Calculated properties

the reaction Ru(CH2CHCHCH2)(CO)3* → Ru(CH2CHCHCH)(CO)3* + H* on Ru(0001) was studied in optB88-vdW//rev-vdW-DF2 (remark: the same calculation in rev-vdW-DF2 missed its lab check), where its activation barrier relative to the adsorbed reactant equals 0.34 eV and its apparent activation energy relative to the gas-phase reactant equals -3.66 eV.
Within rev-vdW-DF2, CCCHCO* dissociation into CHCO* and C2* on Mo(110) (remark: not checked against measurements) is found to have a ΔE of reaction with adsorbates at infinite separation of -0.62 eV.
an isolated pair of neutral C and Cd atoms (lowest electronic state found, classical scattering by the repulsive part of the potential, by centre-of-mass energy) was studied in scalar-relativistic ωB97M-V (remark: not checked against measurements), where its transport cross-section σ_tr at E = 100 eV equals 2.59 Å², its transport cross-section σ_tr at E = 300 eV equals 1.50 Å², its transport cross-section σ_tr at E = 1000 eV equals 0.735 Å² and its transport cross-section σ_tr at E = 3000 eV equals 0.320 Å².
Within r²SCAN, hexagonal wurtzite Al0.67Sc0.33N with a cation-site Zn fraction of 4.17% and an anion-site O fraction of 4.17% (stress-free, one quasi-random Al30Sc16Zn2N46O2 cell) is found to have an ε_⊥^S (static, E ⊥ c) of 9.49 and a c-axis static dielectric constant, strain-clamped of 14.29.
the gas-phase dissociative ionization e⁻ + SiI3 → SiI2⁺ + I + 2 e⁻ was studied in PBE0-D3(BJ)//ωB97X-D3(BJ) (remark: not checked against measurements), where its 0 K thermochemical threshold energy equals 10.34 eV.
A C atom (in C8H8O2Ru; bonded to O and Ru; one of 2 alike) of the adsorbed product of the step Ru(chd)(CO)3 → Ru(chd)(CO)2* + CO (chd = 1,3-cyclohexadiene) on (0001) face of beta-Si3N4 bearing 6.0 NH2 and 6.0 NH species per square nanometre (coverage 0.67 per nm²) was studied in HSE06 ΔSCF on r2SCAN+rVV10 geometries (remark: not checked against measurements; the product may have lower forms), where its core-level C 1s binding-energy shift (relative to C bonded to O and Ru in gaseous Ru(chd)(CO)3) equals -2.50 eV.
The point defect Be(Ta) in B-Ta2O5 (C2/c) was studied in r2SCAN with HSE06 band edges (remark: a charge may not be stable; the host's gap is unsure; the carriers probably lie mostly on the host's atoms), where its (+/2+) double donor level above the valence band equals 1.20 eV, its (+/2+) double donor level below the conduction band equals 3.54 eV, its (0/+) donor level above the valence band equals 1.43 eV and its (0/+) donor level below the conduction band equals 3.31 eV.
Within HSE06, Hf0.5Zr0.5O2 (polar orthorhombic, No. 29) doped with Lu and Ta on 3.12% and 3.12% of the cation sites respectively (stress-free, one quasi-random Hf15Zr15LuTaO64 cell, single domain, axis 1 the long one and 3 along the polarization as counted from fluorite) (remark: not checked against measurements) is found to have an elastic modulus C44 of 94 GPa, an elastic modulus C55 of 86 GPa and an elastic modulus C66 of 128 GPa.